[r2SCAN] SrAuP (space group P2₁3): E_f = -0.95 eV per atom
[r2SCAN] Ti₂V₂C₃N (space group R3̄m), iron-for-vanadium substitution (Fe_V), 1 in 8: a-axis lattice constant = 2.982 Å, unit cell dimension c = 28.99 Å, ⟨dNN⟩ (dopant site, 6-fold coordination) = 2.071 Å, change in average atomic volume = -0.338 %
[r2SCAN] Ti2InAl (space group P4/mmm): density of states N(E) averaged over approximately EF ± 0.2 eV = 0.747 states/eV per atom, average Fermi velocity = 3.385 10⁵ m/s
[HSE06] (010) Sc₃FeC₄ surface (space group Immm), 4.3 Å film: density of states N(E) averaged over approximately EF ± 0.2 eV = 0.318 states/eV per atom, degree of spin polarisation around EF = 25.54 %, highest spin magnetic moment among all atomic sites = 1.969 μB
[rVV10] ordered PtS₀.₅Se₁.₂₅Te₀.₂₅ (space group P3m1): density of states N(E) averaged over approximately EF ± 0.4 eV = 0.311 states/eV per atom
[r2SCAN] MgCd₃Zn₂Te₄S₂ (space group Cm): electron effective mass m* = 0.14 m₀
[r2SCAN] (001) BaNiGe surface (space group Cmce), 15.4 Å film: γ_surf = 1.09 J/m2
[r2SCAN+D3(BJ)] Sr2SeBr2 (space group R-3m): electron effective mass m* = 0.68 m₀
[r2SCAN] ordered Mg₀.₅Cd₀.₅S (space group Pmc2₁), neutral cadmium self-interstitial (Cdᵢ), 32-atom cell, from the pure elements: E_f = 2.73 eV
[MACE-MPA-0 (machine-learned potential)] (110) Sr₂Ca₂Mg surface (space group I4/mmm), 11.7 Å film: γ_surf = 0.38 J/m2
[HSE06] LaLu2AlO6 (space group Pmn21), (010) surface, 11.1 Å film: average distance from each atom to its closest neighbor = 1.984 Å, height difference between the highest and lowest nuclei in the film = 9.397 Å, minimum nearest-neighbour distance = 1.792 Å
[r2SCAN] Sr2Rh4Sn3Bi (space group P-4m2), neutral Sn vacancy (5-fold site), 30-atom cell: density of states N(E) averaged over approximately EF ± 0.4 eV = 0.524 states/eV per atom
[HSE06] MoIr₅Al₄ (space group P4/mmm), neutral aluminum antisite on the molybdenum site (Al_Mo), 40-atom cell: density of states N(E) averaged over approximately EF ± 0.4 eV = 0.183 states/eV per atom
[PBEsol] MoCr4 (space group I4/m), (100) surface, 12.9 Å film: density of states N(E) averaged over approximately EF ± 0.2 eV = 0.895 states/eV per atom
[HSE06] (101̄0) Ba₃MnSb₂O₆ surface (space group P3̄m1), 10.0 Å film: magnetization M = 0.42 Bohr magnetons per atom
[BLYP] ordered W₀.₆Mo₀.₄S₂, neutral tungsten antisite on the molybdenum site (W_Mo) (site 1 of 2) in a sheet, 30-atom cell, from the pure elements (remark: doubtful: it includes the strain energy of another functional's geometry): E_f = 0.25 eV